Calculated properties

a Si vacancy with added 2 H near the interface of SiO2 on Si(001) (model 3) (in the silicon, 3.4 Å away from interface 1) was studied in HISS (remark: one site in one model; includes a wider rearrangement of the stack; the same calculation in HSE06 missed its lab check), where its transition level above valence band of Si (+2/0) equals 0.13 eV.